Computed values

Y<sub>3</sub>PS<sub>2</sub> (P-3m1, No. 164) by DFT (PBEsol) → in-plane ρ<sub>0</sub> × λ (⊥ c) 12.92 10⁻¹⁶ Ω m², c-axis resistivity scaling figure of merit (ρ<sub>0λ</sub>) 14.47 10⁻¹⁶ Ω m², Poisson's ratio from the Hill-averaged bulk and shear moduli 0.253, v<sub>L</sub> (polycrystal) 6.065 km/s, shear sound speed (polycrystalline) 3.489 km/s, Debye temperature from elastic constants 418.6 K
ScNbO<sub>4</sub> (I4<sub>1</sub>/a, No. 88) by DFT (PBEsol) → harmonic average of the effective mass of holes over crystal directions 1.695 mₑ
MgThIBr5 (Cm) by r2SCAN+D3(BJ) → volume per atom 36.3 Å^3/atom
Zr<sub>2</sub>InN (R3m, No. 160) by vdW-DF3-opt2 → formation energy -1.21 eV per atom
Cs<sub>2</sub>GeF<sub>2</sub>Cl<sub>4</sub> (I4/mmm, No. 139) by DFT (LDA) → electron effective mass 0.71 mₑ
VW<sub>2</sub>C<sub>2</sub>N (Amm2, No. 38), with the lattice vectors of NbW<sub>2</sub>C<sub>2</sub>N by PBEsol+DMFT → maximum long-time d-shell magnetic moment in the paramagnetic phase 0.044 μ_B, largest unscreened (instantaneous) d-shell local moment 1.736 μ_B, quasiparticle mass enhancement factor m*/m<sub>b</sub> 1.130
SnPt2Se6 (P-3m1), +1% biaxial strain in the (0001) plane by r2SCAN+D3(BJ)+SOC → average DOS within approximately ±0.2 eV of the Fermi level 0.098 states/eV per atom, strain-induced change in total energy 2.287 meV/atom, mean in-plane stress σ<sub>∥</sub> (positive = tensile) 1.565 GPa
PtZn<sub>3</sub> (P-6m2, No. 187) by DFT (PBEsol) (remark: without LO-TO splitting) → highest Γ-point phonon frequency 223 cm⁻¹
SiSe<sub>2</sub> (P6<sub>3</sub>mc, No. 186) by hybrid DFT (HSE06) → computed min. direct gap 1.562 eV
Nb<sub>2</sub>Si (I4/mcm, No. 140) by DFT (r2SCAN) → basal-plane resistivity due to electron-phonon scattering at 300 K 57.08 uOhm cm, phonon resistivity ρ<sub>ph</sub> parallel to c at T = 300 K 30.74 uOhm cm, electron-phonon coupling constant λ 0.401, electron mean free path λ (300 K) 4.465 nm
NbReSSe3 (P3m1) by HSE06+D3(BJ) → maximum local spin moment 0.586 μ_B
CaRu<sub>2</sub>GeAs (I4mm, No. 107), ε<sub>biax</sub> = -0.5% in the (100) plane by DFT (r2SCAN) → lowest optical-branch frequency at the BZ center (negative for an imaginary mode) 145.0 cm⁻¹